| Crystal | Symmetry | System | Theory | Remark | Result |
|---|---|---|---|---|---|
| monoclinic ZrO₂ | - | complex of nitrogen incorporated on the oxygen sublattice and tantalum incorporated on the zirconium sublattice, charge state +1, total spin 1/2, O site with CN = 3 (avg. O–Zr 2.09 Å), point group ≈ C1 | DFT-HSE06 | this charge is never the stable one | total spin population on the N atoms 0.84 electrons; total spin population on the O atoms 0.18 electrons; total spin population on the Ta atoms -0.01 electrons; total spin population on the Zr atoms -0.01 electrons |
| cubic Y₂O₃ | Ia-3 | complex of nitrogen incorporated on the oxygen sublattice and an yttrium vacancy, spin-1 defect with charge 0, at the yttrium site surrounded by 6 oxygen atoms at an average of 2.28 Å, symmetry close to C1 | PBEsol on HSE06 geometries | - | total spin population on the N atoms 1.27 electrons; total spin population on the O atoms 0.65 electrons; total spin population on the Y atoms 0.08 electrons |